Computed values

## hexagonal AlRbPH (P6$_3$mc), (11$\bar{2}$0) slab, t$_{film}$ = 4.0 Å
HLE17 results
electron affinity: 1.60 eV

## cubic Te (tellurium) (Pm$\bar{3}$m)
DFT-LDA results
DOS within ~0.2 eV of E$_F$: 0.567 states/eV per atom
average Fermi velocity: 15.60 10⁵ m/s

## tetragonal IrTa (I4$_1$/amd), (001) slab, t$_{film}$ = 10.4 Å
mBEEF results
calculated bandgap: 0.00 eV

## orthorhombic ZnRhSr (Pnma), (010) slab, t$_{film}$ = 9.0 Å
HSEsol+SOC results
remark: doubtful: it includes the strain energy of another functional's geometry
surface formation energy: 0.86 J m-2

## FePt2Zn (P4/mmm), (110) surface, 9.8 Å film
DFT (PBEsol) results
DOS within ~0.2 eV of E$_F$: 0.680 states/eV per atom
spin polarisation near the Fermi level: -44.90 %
largest local magnetic moment (spin contribution): 3.138 μ_B

## Na2PbMnCl6 (R3), S substituting for Cl (site 1 of 2), 1 in 24
DFT (PBEsol) results
substitution energy E$_{sub}$: 2.01 eV

## monoclinic Pd$_3$PtP (C2/m), (100) slab, t$_{film}$ = 10.9 Å
r2SCAN meta-GGA results
DOS within ~0.2 eV of E$_F$: 0.503 states/eV per atom

## tetragonal Ga$_7$N$_2$P$_5$ (I$\bar{4}$m2), cadmium on the gallium site (CdGa) (site 4 of 4), dopant: Cd, 7.14%
HSE06 hybrid DFT results
calculated width of the largest electronic gap close to E$_F$: 0.634 eV
calculated energy separation between the highest filled and lowest empty states: 0.000 eV